PBE gives trigonal InGaPBi (P3m1, trigonal) an enthalpy of formation of 0.03 eV atom⁻¹.
LDA gives Ta2Nb3P5 (R-3m) an enthalpy of formation of -0.65 eV atom⁻¹.
rev-vdW-DF2 predicts that monoclinic AlGa3B2N6 (Cm, monoclinic) has an enthalpy of formation of -0.59 eV atom⁻¹.
SevenNet-0 (machine-learned potential) predicts that tetragonal RuZrBa2O6 (P4/mmm, tetragonal) has an enthalpy of formation of -2.51 eV atom⁻¹.
r2SCAN predicts that hexagonal RuYB (P-62m, hexagonal) (remark: doubtful: it includes the strain energy of another functional's geometry) has an enthalpy of formation of -0.28 eV atom⁻¹.
PBE predicts that rhombohedral Mg3SiO5 (R3m, rhombohedral) has an enthalpy of formation of -2.62 eV atom⁻¹.
When Mo3Si (Pm-3n) is measured, the formation enthalpy is -125.2 kJ/mol (single crystal, 298 K). BLYP gives A15 trimolybdenum silicide an enthalpy of formation of -0.16 eV atom⁻¹.
MACE-MPA-0 (machine-learned potential) gives PtPdNi2Si4 (Pm) an enthalpy of formation of -0.53 eV atom⁻¹.
SevenNet-l3i5 (machine-learned potential) predicts that tetragonal ZnGeO2 (P4/nmm, tetragonal) (remark: doubtful: it includes the strain energy of another functional's geometry) has an enthalpy of formation of -1.01 eV atom⁻¹.
LDA predicts that orthorhombic Sn3PbO8 (Cmmm, orthorhombic) (remark: doubtful: it includes the strain energy of another functional's geometry) has an enthalpy of formation of -1.73 eV atom⁻¹.
LDA gives GeCr2SiS6 (R3) (remark: not the ground state) an enthalpy of formation of -0.67 eV atom⁻¹.
In the lab, AlAu2 (phase not stated) shows a formation enthalpy of -25 kcal/mol, or -0.361 eV/atom (298 K). r2SCAN+rVV10 gives hexagonal AlAu2 (P63/mmc, hexagonal) (remark: doubtful: it includes the strain energy of another functional's geometry) an enthalpy of formation of -0.24 eV atom⁻¹.
PBE predicts that orthorhombic Fe11TiErC (Imm2, orthorhombic) has an enthalpy of formation of -0.10 eV atom⁻¹.
r2SCAN+D3(BJ)-ATM predicts that Al2NP (R3m) has an enthalpy of formation of -0.81 eV atom⁻¹.
SevenNet-l3i5 (machine-learned potential) predicts that tetragonal Cu8PdMg3 (P-4m2, tetragonal) has an enthalpy of formation of -0.16 eV atom⁻¹.
PBE predicts that hexagonal InAg2 (P63/mmc, hexagonal) has an enthalpy of formation of -0.01 eV atom⁻¹.